Q: What does PBEsol give for Bi₂MoO₆ (I-42m, tetragonal)?
A: The ρ_calc is 7.239 g/cc, the avg. NN distance rNN is 2.036 Å, the lattice parameter a is 4.202 Å, the lattice parameter c is 15.85 Å and the avg. NN distance at the Bi site (6 neighbors) is 2.374 Å.
Experiment gives Bi2MoO6 (γ'') a density of 7.85 g/cm³ (X-ray density, X-ray diffraction).

Q: What does r²SCAN give for HfMnCrO₆ (P312, trigonal)?
A: The calculated band gap is 0.00 eV.

Q: What does WC give for CoRu₂Pd (P4/mmm, tetragonal)?
A: The electronic DOS in a window of about ±0.2 eV centered on the Fermi energy is 1.356 states/eV per atom, the Fermi velocity averaged over the Fermi surface is 3.363 10⁵ m/s, the spin polarization P close to the Fermi level is -1.60 %, the max. atomic spin moment ms is 0.874 μB, the MAE (positive for easy axis) is -0.018 meV per atom and the MAE density (easy axis if positive) is -0.222 MJ/m³.

Task: estimate the r²SCAN result for L10-ordered FeAu.
Answer: longitudinal wave speed cL in a polycrystal 4.008 km s⁻¹, transverse elastic wave velocity in the polycrystal 1.863 km s⁻¹ and θD from elastic constants 252.9 K

Q: What does PBEsol give for K2MnI6 (Fm-3m)?
A: The volume per atom is 36.6 Å^3/atom.

Task: estimate the EAM (force field) result for TaW6Al (R-3m).
Answer: softest optical mode frequency at q = 0 (negative if unstable) 101.6 1/cm

Task: estimate the r²SCAN result for Rb₂KAg₃Sb₂ (R-3m, rhombohedral) (under biaxial strain of -2% in the (10-10) plane) (remark: doubtful).
Answer: electron effective mass m* 0.36 m0

Q: What does optPBE-vdW give for Cu₂NiAl₃ (P4/mmm, tetragonal)?
A: The softest optical mode frequency at q = 0 (negative if unstable) is 110.2 1/cm, the reflectance R at λ = 589 nm is 66.67 %, the index of refraction at 589 nm is 2.692, the extinction coefficient k at 589 nm is 4.322, the index of refraction at 193 nm is 1.045 and the extinction coefficient k at 193 nm is 2.171.

Q: What does PET-OMat-S (machine-learned potential) give for TaW₂AlC₂ (P6₃/mmc, hexagonal) (remark: without LO-TO splitting)?
A: The highest optical phonon frequency at Γ is 639 1/cm.

Q: What does r²SCAN-L give for MgCd₃Se₃Te (Amm2, orthorhombic)?
A: The volume per atom is 29.9 Å^3/atom.

Q: What does r²SCAN give for VWO₅ (Cm, monoclinic)?
A: The E_f is -2.41 eV per atom.

Q: What does r²SCAN give for Ga₆AsP₅ (C222, orthorhombic) (-0.8% [010] uniaxial strain)?
A: The calculated direct band gap is 1.752 eV.